DFT results

formula; space group; theory; remark; result; experimental value
AgSbSe2; Fd-3m; r2SCAN; -; "maximum eigenvalue of the hole effective-mass tensor 0.36 m_e; splitting between the top two valence bands at the VBM 0.01 eV; minimum CB to CB+1 separation ΔE_min around the CBM 0.00 eV; minimum energy spacing between the highest and second-highest valence bands near the band edge 0.00 eV; energy separation between the CBM and the opposite-spin conduction band edge 0.00 eV; depth of the highest opposite-spin valence state below the valence band maximum 0.00 eV"; -
TlIn3I4; Pm; r2SCAN+rVV10; -; "maximum eigenvalue of the hole effective-mass tensor 0.90 m_e; splitting between the top two valence bands at the VBM 0.66 eV; minimum CB to CB+1 separation ΔE_min around the CBM 0.78 eV; minimum energy spacing between the highest and second-highest valence bands near the band edge 0.43 eV"; -
ZrIBr; Pnma, orthorhombic; r2SCAN; -; "maximum eigenvalue of the hole effective-mass tensor 1.27 m_e; splitting between the top two valence bands at the VBM 0.39 eV; minimum CB to CB+1 separation ΔE_min around the CBM 0.00 eV; minimum energy spacing between the highest and second-highest valence bands near the band edge 0.13 eV; average effective mass of the heavier carrier (r2SCAN) 1.08 m_e; contrast between the preferred directions of electrons and holes with the r2SCAN functional 14.8"; -
WCuLiSe4; I222, orthorhombic; r2SCAN+D4; or more; maximum eigenvalue of the hole effective-mass tensor 50 m_e; -
Ga2BaSe4; Cccm, orthorhombic; r2SCAN+rVV10; -; "maximum eigenvalue of the hole effective-mass tensor 1.20 m_e; splitting between the top two valence bands at the VBM 0.02 eV; minimum CB to CB+1 separation ΔE_min around the CBM 1.02 eV; minimum energy spacing between the highest and second-highest valence bands near the band edge 0.00 eV; energy separation between the CBM and the opposite-spin conduction band edge 0.00 eV; depth of the highest opposite-spin valence state below the valence band maximum 0.00 eV"; -
BeWN2; P63mc; r2SCAN; -; "maximum eigenvalue of the hole effective-mass tensor 0.83 m_e; splitting between the top two valence bands at the VBM 1.40 eV; minimum CB to CB+1 separation ΔE_min around the CBM 0.01 eV; minimum energy spacing between the highest and second-highest valence bands near the band edge 0.94 eV"; -
CaGeTe2; Fd-3m, cubic; r2SCAN+rVV10; -; "maximum eigenvalue of the hole effective-mass tensor 0.82 m_e; splitting between the top two valence bands at the VBM 0.43 eV; minimum CB to CB+1 separation ΔE_min around the CBM 0.09 eV; minimum energy spacing between the highest and second-highest valence bands near the band edge 0.26 eV; heaviest directional mass among electrons and holes 0.82 m_e"; -
alpha-Hg2MoO4; C2/c; r2SCAN+rVV10; -; "maximum eigenvalue of the hole effective-mass tensor 1.09 m_e; splitting between the top two valence bands at the VBM 0.90 eV; minimum CB to CB+1 separation ΔE_min around the CBM 0.00 eV; minimum energy spacing between the highest and second-highest valence bands near the band edge 0.68 eV; energy separation between the CBM and the opposite-spin conduction band edge 0.00 eV; depth of the highest opposite-spin valence state below the valence band maximum 0.00 eV"; -
ScAuK2I6; P4/mmm, tetragonal; r2SCAN+rVV10; -; "maximum eigenvalue of the hole effective-mass tensor 1.37 m_e; splitting between the top two valence bands at the VBM 0.75 eV; minimum CB to CB+1 separation ΔE_min around the CBM 0.75 eV; minimum energy spacing between the highest and second-highest valence bands near the band edge 0.64 eV"; -
GaSe; C2/m; r2SCAN+rVV10; -; "maximum eigenvalue of the hole effective-mass tensor 1.78 m_e; splitting between the top two valence bands at the VBM 1.17 eV; minimum CB to CB+1 separation ΔE_min around the CBM 0.52 eV; minimum energy spacing between the highest and second-highest valence bands near the band edge 1.07 eV; average in-plane m_h* 0.27 m_e"; GaSe (phase not stated): hole mass 0.5 m_e (density-of-states, approximate value, p-type, Hall constant)
indium monoiodide; Fm-3m, cubic; r2SCAN+rVV10; -; "maximum eigenvalue of the hole effective-mass tensor 0.24 m_e; splitting between the top two valence bands at the VBM 2.48 eV; minimum CB to CB+1 separation ΔE_min around the CBM 1.19 eV; minimum energy spacing between the highest and second-highest valence bands near the band edge 2.38 eV"; -
tellurium(IV) oxide; P2_1/c, monoclinic; r2SCAN; -; "maximum eigenvalue of the hole effective-mass tensor 3.65 m_e; splitting between the top two valence bands at the VBM 0.34 eV; minimum CB to CB+1 separation ΔE_min around the CBM 0.44 eV; minimum energy spacing between the highest and second-highest valence bands near the band edge 0.18 eV; average in-plane hole effective mass (r2SCAN) 0.99 m_e"; -